Calculated properties

Task: estimate the PET-OMat-S (machine-learned potential) result for AlW₂MoN₄ (No. 156).
Answer: formation energy per atom -0.45 eV/atom

Task: estimate the r²SCAN result for WMoRu4Ir2 (Amm2).
Answer: formation energy per atom -0.24 eV/atom

Q: What does SG4 give for Zn₃BeTe₄ (No. 121)?
A: The formation energy per atom is -0.34 eV/atom.

Q: What does GGA-PBEsol give for Gd3Cu2AgO6 (C2/m)?
A: The formation energy per atom is -2.30 eV/atom.

Task: estimate the GGA-PBEsol result for VInO₄ (No. 63).
Answer: formation energy per atom -2.09 eV/atom

Task: estimate the HSE result for Al₅Ni₂IrRu₂ (No. 99) (remark: doubtful: it includes the strain energy of another functional's geometry).
Answer: formation energy per atom -0.89 eV/atom

Task: estimate the HSE result for GaSiO3 (P-31m).
Answer: formation energy per atom -2.17 eV/atom

Q: What does rev-vdW-DF2 give for CuTi₃ (No. 139)?
A: The formation energy per atom is -0.01 eV/atom.

Task: estimate the DFT-LDA result for NiGaSn (F-43m).
Answer: formation energy per atom -0.33 eV/atom

Q: What does r²SCAN give for Li₅Mn (No. 65) (remark: not the ground state)?
A: The formation energy per atom is 0.11 eV/atom.

Task: estimate the GGA-PBEsol result for ordered Li₃Sb₀.₂₅As₀.₇₅ (No. 221).
Answer: formation energy per atom -0.68 eV/atom

Task: estimate the SevenNet-l3i5 (machine-learned potential) result for AuScF₆ (No. 148).
Answer: formation energy per atom -2.42 eV/atom

Q: What does rVV10 give for SiGeS₂Se₂ (No. 74)?
A: The formation energy per atom is -0.41 eV/atom.

Q: What does TM give for NbKRb₂O₄ (No. 121)?
A: The formation energy per atom is -2.16 eV/atom.

Q: What does HSE give for HfAlNaO₄ (No. 82)?
A: The formation energy per atom is -3.00 eV/atom.

Q: What does r2SCAN+SOC give for Pb₅SSe₃Te (No. 107)?
A: The formation energy per atom is -0.52 eV/atom.

Task: estimate the DFT-LDA result for Sn₂Si₈GeC (No. 8) (remark: doubtful: it includes the strain energy of another functional's geometry).
Answer: formation energy per atom 0.19 eV/atom

Task: estimate the PET-OMAD-S (machine-learned potential) result for GaAlAsN (P3m1).
Answer: formation energy per atom -0.27 eV/atom

Q: What does r2SCAN+rVV10 give for Zn₂HgMgS₄ (No. 160)?
A: The formation energy per atom is -0.97 eV/atom.

Q: What does r²SCAN give for Hf2TiN (Cmmm)?
A: The formation energy per atom is -0.90 eV/atom.

Task: estimate the r²SCAN result for SbTe₅ (No. 10).
Answer: formation energy per atom 0.01 eV/atom

Task: estimate the GGA-PBEsol result for Sc2SnO5 (Cmc21).
Answer: formation energy per atom -2.80 eV/atom

Task: estimate the GGA-PBEsol result for L21 GaNi₂V.
Answer: formation energy per atom -0.32 eV/atom

Q: What does r²SCAN give for Li2CuP (F-43m)?
A: The formation energy per atom is -0.58 eV/atom.